AlGaO3 (Cm, monoclinic), neutral gallium vacancy (6-fold site), 30-atom cell, from the pure elements / DFT (LDA) (remark: doubtful: it includes the strain energy of another functional's geometry) / formation enthalpy 10.19 eV
RuY3 (0 1 0) surface (Pnma, orthorhombic), 4.5 Å film / DFT-HSE06 / WF 2.67 eV
GaAlNAs (P3m1), Be substituting for Al, under -1% of biaxial strain in the (0001) plane (on the ordered crystal's own axes), 1 in 9 / SevenNet-0 (machine-learned potential) / substitution energy -0.42 eV
CaHfSi2 (0 1 0) surface (Amm2, orthorhombic), 8.0 Å film / DFT (LDA) / surface energy 1.77 J m⁻²